| crystal | case | theory | remark | adsorption energy E_ads (negative = exothermic) [eV] |
|---|---|---|---|---|
| BiPh3 adsorbed on α-cristobalite SiO2(101) with 4.9 single silanols per nm² | undissociated, 0.61 molecules/nm² | ωB97M-V//r²SCAN+rVV10 | the same calculation in r2SCAN+rVV10 missed its lab check | -1.18 |
| C2H6 precursor or reactant on an unpassivated α-Al2O3(0001) surface | undissociated, 0.73 molecules/nm² | RPBE-D3//r²SCAN+rVV10 | - | -0.44 |
| H2O on Si(100)(2×1) with a single OH and a single H on each dimer, the OH groups aligned on one side of the row | undissociated, 0.85 molecules/nm² | RPBE-D3//r²SCAN+rVV10 | not checked against measurements | -0.58 |